Simulation summary

Task: estimate the GGA-PBEsol result for MgHgZn2Te4 (P-4m2).
Answer: volume 30.8 Å³/atom

Q: What does HSE06 hybrid DFT give for HfZr2Ru3 (P4/mmm) (-4.5% uniaxial strain along [001])?
A: The volume is 16.6 Å³/atom.

Task: estimate the v2-sregTM result for BaMn2PAs (I4mm).
Answer: density of states within about 0.2 eV of the Fermi level 0.584 states/eV per atom, spin polarisation near the Fermi level -17.25 % and largest spin moment on one atom 1.771 μB

Q: What does HSE06+BSE give for AgZrPO5 (C2/c)?
A: The binding energy of the lowest direct exciton is 0.927 eV, the energy of the lowest bright exciton is 3.769 eV and the refractive index at 589 nm with excitons is 1.958.